First-principles data

ωB97M-V/SMD//B3LYP-D4 run on HF₂⁻-induced splitting of Ti(OH)₃-OTi(OH)₃ (TiO₂ model cluster) at its Ti–O bond under aqueous conditions, 4 further explicit waters, etchant at 1 mol/L, a path on which the metal first binds the new group (remark: this method missed its lab check; includes the metal's uptake of water; the metal may hold too few waters; forms with a further bridge, which can be much lower, were left out) finished: electronic energy of the reactant complex relative to the isolated reactants = -103.8 kJ/mol, electronic energy of TS1 (Ti–F bond formation) relative to the isolated reactants = -97.3 kJ/mol, ΔE_elec of Int1 (incoming non-aqua ligand coordinated to the metal, bond not yet cleaved) relative to infinitely separated reactants = -135.3 kJ/mol, electronic energy of the second transition state (formation of the Ti–F bond) with respect to the isolated reactants = -111.1 kJ/mol, electronic energy, with respect to the isolated reactants, of the second intermediate with the bond unbroken and a new group other than H2O bound to the metal centre = -155.0 kJ/mol, electronic energy of TS3 (Ti-O bond cleavage) relative to the separated reactants = -114.9 kJ/mol
r2SCAN run on amorphous In-Ga mixed oxide with a molar In-to-Ga ratio of 2:1, O atom (bonded to 2 In and 1 Ga; 2.45 Å from the defect) (the lower in coupling of 2 such) at interstitial H (charge -1; as H on metal; nearest metals Ga at 1.6 Å, In at 2.1 Å, Ga at 3.0 Å, Ga at 3.1 Å and Ga at 3.4 Å) (remark: such values missed their lab check; a learned potential made the glass; usually not the lowest form at this charge) finished: ¹⁷O quadrupolar coupling constant C_Q = 4.94 MHz, η (EFG) = 0.40
r2SCAN run on zinc-blende CdTe (F-43m), Cu on Cd's site, in its lowest form at each charge (remark: not checked against measurements) finished: ε(−1/0) − Ev = 0.22 eV, linear pressure coefficient of ε(0/-1) − E_VBM = -10 meV/GPa, pressure coefficient of the (0/-1) transition level relative to the conduction band, as depth below the CBM = 89 meV/GPa [experiment: CdTe (F-43m): defect level above the valence band = 146 meV (for Cu, acceptor, Cd site, photoluminescence)]
RPBE run on Sc at the Σ17 (410)[001] symmetric tilt grain boundary in fcc Cu, one solute atom per 0.79 nm² (remark: only its sign in r2SCAN was checked against measurements) finished: Δ(2γ_int) per solute atom in the Rice-Wang model, solute at its most stable site on either fracture surface (negative = embrittling) = 0.85 eV